First-principles data

With r2SCAN+rVV10, we obtain for amorphous Si65N35 at 2.270 g/cm³ (remark: a learned potential made the glass; this method failed its lab check; its conductivities tend to be low) a Allen-Feldman thermal conductivity (600 K) of 0.875 W/(m K).
Calculations on amorphous GeSe (atomic ratio Ge:Se = 27:73) with r2SCAN+rVV10 (remark: a learned potential made the glass; this method failed its lab check; its conductivities tend to be low) yield a Allen-Feldman thermal conductivity (600 K) of 0.143 W/(m K).
With r2SCAN+rVV10, we obtain for amorphous Ge33Se53Te14 (remark: a learned potential made the glass; this method failed its lab check; its conductivities tend to be low) a Allen-Feldman thermal conductivity (600 K) of 0.150 W/(m K).
Calculations on amorphous GeSbTeS (atomic ratio Ge:Sb:Te:S = 5:8:37:50) with r2SCAN+rVV10 (remark: a learned potential made the glass; this method failed its lab check; its conductivities tend to be low) yield a Allen-Feldman thermal conductivity (100 K) of 0.134 W/(m K), a Allen-Feldman thermal conductivity (150 K) of 0.141 W/(m K), a Allen-Feldman thermal conductivity (200 K) of 0.144 W/(m K), a Allen-Feldman thermal conductivity (250 K) of 0.146 W/(m K), a Allen-Feldman thermal conductivity (400 K) of 0.148 W/(m K) and a Allen-Feldman thermal conductivity (500 K) of 0.148 W/(m K).
Calculations on amorphous Ag25Sb14Ge9Te52 with r2SCAN+rVV10 (remark: a learned potential made the glass; this method failed its lab check; its conductivities tend to be low) yield a Allen-Feldman thermal conductivity (100 K) of 0.161 W/(m K), a Allen-Feldman thermal conductivity (150 K) of 0.168 W/(m K), a Allen-Feldman thermal conductivity (200 K) of 0.171 W/(m K), a Allen-Feldman thermal conductivity (250 K) of 0.172 W/(m K), a Allen-Feldman thermal conductivity (400 K) of 0.173 W/(m K) and a Allen-Feldman thermal conductivity (500 K) of 0.173 W/(m K).
With r2SCAN+rVV10, we obtain for amorphous GaTeS (atomic ratio Ga:Te:S = 17:50:33) (remark: a learned potential made the glass; the alloy has partly unmixed; this method failed its lab check; its conductivities tend to be low) a Allen-Feldman thermal conductivity (600 K) of 0.153 W/(m K).
Calculations on amorphous Ge25Sb14Ga6Se55 with r2SCAN+rVV10 (remark: a learned potential made the glass; this method failed its lab check; its conductivities tend to be low) yield a Allen-Feldman thermal conductivity (100 K) of 0.158 W/(m K), a Allen-Feldman thermal conductivity (150 K) of 0.169 W/(m K), a Allen-Feldman thermal conductivity (200 K) of 0.173 W/(m K), a Allen-Feldman thermal conductivity (250 K) of 0.175 W/(m K), a Allen-Feldman thermal conductivity (400 K) of 0.178 W/(m K) and a Allen-Feldman thermal conductivity (500 K) of 0.179 W/(m K).
With r2SCAN+rVV10, we obtain for amorphous Ga–Sn–In–O (15 at.% Ga, 12.4 at.% Sn, 10.1 at.% In and 62.5 at.% O) (remark: a learned potential made the glass; this method failed its lab check; its conductivities tend to be low) a Allen-Feldman thermal conductivity (600 K) of 0.953 W/(m K).
Calculations on amorphous Zn42Ge30Si20In8 oxide with r2SCAN+rVV10 (remark: a learned potential made the glass; this method failed its lab check; its conductivities tend to be low) yield a Allen-Feldman thermal conductivity (100 K) of 0.400 W/(m K), a Allen-Feldman thermal conductivity (150 K) of 0.509 W/(m K), a Allen-Feldman thermal conductivity (200 K) of 0.577 W/(m K), a Allen-Feldman thermal conductivity (250 K) of 0.622 W/(m K), a Allen-Feldman thermal conductivity (400 K) of 0.695 W/(m K) and a Allen-Feldman thermal conductivity (500 K) of 0.718 W/(m K).
With r2SCAN+rVV10, we obtain for amorphous Si–Zr–O–N (36.5 at.% Si, 5 at.% Zr, 10 at.% O and 48.6 at.% N) (remark: a learned potential made the glass; this method failed its lab check; its conductivities tend to be low) a Allen-Feldman thermal conductivity (600 K) of 1.44 W/(m K).
Calculations on amorphous Al–Si–Ca–O–N (16.6 at.% Al, 16.6 at.% Si, 8.3 at.% Ca, 42 at.% O and 16.4 at.% N) with r2SCAN+rVV10 (remark: a learned potential made the glass; this method failed its lab check; its conductivities tend to be low) yield a Allen-Feldman thermal conductivity (100 K) of 0.468 W/(m K), a Allen-Feldman thermal conductivity (150 K) of 0.686 W/(m K), a Allen-Feldman thermal conductivity (200 K) of 0.842 W/(m K), a Allen-Feldman thermal conductivity (250 K) of 0.953 W/(m K), a Allen-Feldman thermal conductivity (400 K) of 1.14 W/(m K) and a Allen-Feldman thermal conductivity (500 K) of 1.21 W/(m K).
Calculations on amorphous Zr–Al–Hf–O–N (15.2 at.% Zr, 10.9 at.% Al, 10.1 at.% Hf, 57.4 at.% O and 6.4 at.% N) with r2SCAN+rVV10 (remark: a learned potential made the glass; this method failed its lab check; its conductivities tend to be low) yield a Allen-Feldman thermal conductivity (600 K) of 1.13 W/(m K).
With r2SCAN+rVV10, we obtain for amorphous Hf55Ti30Y15 oxide (remark: a learned potential made the glass; this method failed its lab check; its conductivities tend to be low) a Allen-Feldman thermal conductivity (100 K) of 0.406 W/(m K), a Allen-Feldman thermal conductivity (150 K) of 0.574 W/(m K), a Allen-Feldman thermal conductivity (200 K) of 0.703 W/(m K), a Allen-Feldman thermal conductivity (250 K) of 0.797 W/(m K), a Allen-Feldman thermal conductivity (400 K) of 0.951 W/(m K) and a Allen-Feldman thermal conductivity (500 K) of 0.999 W/(m K).
With r2SCAN+rVV10, we obtain for amorphous Zr54Hf27Al19 oxide (remark: a learned potential made the glass; this method failed its lab check; its conductivities tend to be low) a Allen-Feldman thermal conductivity (600 K) of 1.13 W/(m K).
With r2SCAN+rVV10, we obtain for amorphous Al–Sr–Si–Ba–O–N (20 at.% Al, 12 at.% Sr, 10.2 at.% Si, 2.2 at.% Ba, 37.8 at.% O and 17.8 at.% N) (remark: a learned potential made the glass; this method failed its lab check; its conductivities tend to be low) a Allen-Feldman thermal conductivity (600 K) of 0.896 W/(m K).
Calculations on amorphous Zn–Si–In–O (33.6 at.% Zn, 6.4 at.% Si, 5.5 at.% In and 54.5 at.% O) with r2SCAN+rVV10 (remark: a learned potential made the glass; this method failed its lab check; its conductivities tend to be low) yield a Allen-Feldman thermal conductivity (100 K) of 0.439 W/(m K), a Allen-Feldman thermal conductivity (150 K) of 0.555 W/(m K), a Allen-Feldman thermal conductivity (200 K) of 0.629 W/(m K), a Allen-Feldman thermal conductivity (250 K) of 0.679 W/(m K), a Allen-Feldman thermal conductivity (400 K) of 0.755 W/(m K) and a Allen-Feldman thermal conductivity (500 K) of 0.778 W/(m K).
With r2SCAN+rVV10, we obtain for amorphous Sb42Te58 (remark: a learned potential made the glass; this method failed its lab check; its conductivities tend to be low) a Allen-Feldman thermal conductivity (600 K) of 0.165 W/(m K).
Calculations on amorphous Ta–Nb–Al–O (20.2 at.% Ta, 5.4 at.% Nb, 4.2 at.% Al and 70.2 at.% O) with r2SCAN+rVV10 (remark: a learned potential made the glass; this method failed its lab check; its conductivities tend to be low) yield a Allen-Feldman thermal conductivity (100 K) of 0.364 W/(m K), a Allen-Feldman thermal conductivity (150 K) of 0.496 W/(m K), a Allen-Feldman thermal conductivity (200 K) of 0.591 W/(m K), a Allen-Feldman thermal conductivity (250 K) of 0.661 W/(m K), a Allen-Feldman thermal conductivity (400 K) of 0.782 W/(m K) and a Allen-Feldman thermal conductivity (500 K) of 0.822 W/(m K).
Calculations on amorphous SiC0.156N0.406 (2.445 g/cc) with r2SCAN+rVV10 (remark: a learned potential made the glass; this method failed its lab check; its conductivities tend to be low) yield a Allen-Feldman thermal conductivity (100 K) of 0.427 W/(m K), a Allen-Feldman thermal conductivity (150 K) of 0.619 W/(m K), a Allen-Feldman thermal conductivity (200 K) of 0.744 W/(m K), a Allen-Feldman thermal conductivity (250 K) of 0.825 W/(m K), a Allen-Feldman thermal conductivity (400 K) of 0.945 W/(m K) and a Allen-Feldman thermal conductivity (500 K) of 0.980 W/(m K).
Calculations on amorphous Ti–La–Zr–O (28.8 at.% Ti, 3.4 at.% La, 1.7 at.% Zr and 66.1 at.% O) with r2SCAN+rVV10 (remark: a learned potential made the glass; this method failed its lab check; its conductivities tend to be low) yield a Allen-Feldman thermal conductivity (100 K) of 0.491 W/(m K), a Allen-Feldman thermal conductivity (150 K) of 0.728 W/(m K), a Allen-Feldman thermal conductivity (200 K) of 0.902 W/(m K), a Allen-Feldman thermal conductivity (250 K) of 1.03 W/(m K), a Allen-Feldman thermal conductivity (400 K) of 1.23 W/(m K) and a Allen-Feldman thermal conductivity (500 K) of 1.29 W/(m K).
Calculations on amorphous As24Te76 with r2SCAN+rVV10 (remark: a learned potential made the glass; this method failed its lab check; its conductivities tend to be low) yield a Allen-Feldman thermal conductivity (600 K) of 0.133 W/(m K).
Calculations on amorphous Si–Ti–O (31 at.% Si, 2.3 at.% Ti and 66.7 at.% O) with r2SCAN+rVV10 (remark: a learned potential made the glass; the cells have voids; this method failed its lab check; its conductivities tend to be low) yield a Allen-Feldman thermal conductivity (600 K) of 1.11 W/(m K).
With r2SCAN+rVV10, we obtain for amorphous Nb45Hf44Ta11 oxide (remark: a learned potential made the glass; this method failed its lab check; its conductivities tend to be low) a Allen-Feldman thermal conductivity (100 K) of 0.371 W/(m K), a Allen-Feldman thermal conductivity (150 K) of 0.512 W/(m K), a Allen-Feldman thermal conductivity (200 K) of 0.620 W/(m K), a Allen-Feldman thermal conductivity (250 K) of 0.700 W/(m K), a Allen-Feldman thermal conductivity (400 K) of 0.835 W/(m K) and a Allen-Feldman thermal conductivity (500 K) of 0.879 W/(m K).
With r2SCAN+rVV10, we obtain for amorphous Ga–Zn–Mg–O (27.2 at.% Ga, 13.8 at.% Zn, 2.2 at.% Mg and 56.8 at.% O) (remark: a learned potential made the glass; this method failed its lab check; its conductivities tend to be low) a Allen-Feldman thermal conductivity (600 K) of 0.924 W/(m K).
With r2SCAN+rVV10, we obtain for amorphous Si–Al–La–O (26.7 at.% Si, 4.5 at.% Al, 3.5 at.% La and 65.3 at.% O) (remark: a learned potential made the glass; the cells have voids; this method failed its lab check; its conductivities tend to be low) a Allen-Feldman thermal conductivity (600 K) of 0.992 W/(m K).
Calculations on amorphous Ga61Sn29Hf10 oxide with r2SCAN+rVV10 (remark: a learned potential made the glass; this method failed its lab check; its conductivities tend to be low) yield a Allen-Feldman thermal conductivity (100 K) of 0.441 W/(m K), a Allen-Feldman thermal conductivity (150 K) of 0.599 W/(m K), a Allen-Feldman thermal conductivity (200 K) of 0.710 W/(m K), a Allen-Feldman thermal conductivity (250 K) of 0.789 W/(m K), a Allen-Feldman thermal conductivity (400 K) of 0.914 W/(m K) and a Allen-Feldman thermal conductivity (500 K) of 0.953 W/(m K).
With r2SCAN+rVV10, we obtain for amorphous Ga–Sn–O (33.9 at.% Ga, 5.1 at.% Sn and 61 at.% O) (remark: a learned potential made the glass; this method failed its lab check; its conductivities tend to be low) a Allen-Feldman thermal conductivity (600 K) of 1.03 W/(m K).
Calculations on amorphous AsSeS (atomic ratio As:Se:S = 8:87:5) with r2SCAN+rVV10 (remark: a learned potential made the glass; this method failed its lab check; its conductivities tend to be low) yield a Allen-Feldman thermal conductivity (100 K) of 0.125 W/(m K), a Allen-Feldman thermal conductivity (150 K) of 0.131 W/(m K), a Allen-Feldman thermal conductivity (200 K) of 0.133 W/(m K), a Allen-Feldman thermal conductivity (250 K) of 0.134 W/(m K), a Allen-Feldman thermal conductivity (400 K) of 0.136 W/(m K) and a Allen-Feldman thermal conductivity (500 K) of 0.136 W/(m K).
With r2SCAN+rVV10, we obtain for amorphous Sn7Te62S31 (remark: a learned potential made the glass; this method failed its lab check; its conductivities tend to be low) a Allen-Feldman thermal conductivity (100 K) of 0.135 W/(m K), a Allen-Feldman thermal conductivity (150 K) of 0.140 W/(m K), a Allen-Feldman thermal conductivity (200 K) of 0.143 W/(m K), a Allen-Feldman thermal conductivity (250 K) of 0.144 W/(m K), a Allen-Feldman thermal conductivity (400 K) of 0.145 W/(m K) and a Allen-Feldman thermal conductivity (500 K) of 0.145 W/(m K).
With r2SCAN+rVV10, we obtain for amorphous Ta–Lu–Hf–O (15.2 at.% Ta, 8.7 at.% Lu, 8.4 at.% Hf and 67.7 at.% O) (remark: a learned potential made the glass; this method failed its lab check; its conductivities tend to be low) a Allen-Feldman thermal conductivity (600 K) of 0.841 W/(m K).
With r2SCAN+rVV10, we obtain for amorphous SbTe (atomic ratio Sb:Te = 43:57) (remark: a learned potential made the glass; this method failed its lab check; its conductivities tend to be low) a Allen-Feldman thermal conductivity (100 K) of 0.149 W/(m K), a Allen-Feldman thermal conductivity (150 K) of 0.156 W/(m K), a Allen-Feldman thermal conductivity (200 K) of 0.158 W/(m K), a Allen-Feldman thermal conductivity (250 K) of 0.159 W/(m K), a Allen-Feldman thermal conductivity (400 K) of 0.161 W/(m K) and a Allen-Feldman thermal conductivity (500 K) of 0.161 W/(m K).
With r2SCAN+rVV10, we obtain for amorphous Si–Al–O–N (32.4 at.% Si, 9.1 at.% Al, 18.7 at.% O and 39.8 at.% N) (remark: a learned potential made the glass; this method failed its lab check; its conductivities tend to be low) a Allen-Feldman thermal conductivity (100 K) of 0.479 W/(m K), a Allen-Feldman thermal conductivity (150 K) of 0.769 W/(m K), a Allen-Feldman thermal conductivity (200 K) of 0.992 W/(m K), a Allen-Feldman thermal conductivity (250 K) of 1.16 W/(m K), a Allen-Feldman thermal conductivity (400 K) of 1.46 W/(m K) and a Allen-Feldman thermal conductivity (500 K) of 1.56 W/(m K).